First-principles data

Q: What does PBEsol give for a neutral Zn monovacancy (V_Zn) (site 2 of 3) in trigonal ZnMgO2 (P3m1, #156) (36-atom supercell) (remark: doubtful: the moment doesn't fit the electron count, so bands are partly filled on this k-mesh)?
A: The total magnetization of the cell is 1.755 Bohr magnetons and the largest single-site spin moment (m_max) is 0.301 Bohr magnetons.

Q: What does r2SCAN give for Ga replacing Ge (Ga_Ge) (site 1 of 2) in tetragonal SnHfGe2O8 (I-4, #82) (1 out of 8)?
A: The total magnetization of the cell is 1 Bohr magnetons and the largest single-site spin moment (m_max) is 0.099 Bohr magnetons.